First-principles data

Crystal  Functional  Density of states within about 0.4 eV of the Fermi level [states/eV per atom]
orthorhombic Mo2C  DFT (r2SCAN)  0.549